Computed values

DFT-PBE run on VNbCN (No. 160) finished: enthalpy of formation = -0.78 eV per atom
DFT-PBE run on KIrIn (No. 216) finished: enthalpy of formation = 0.59 eV per atom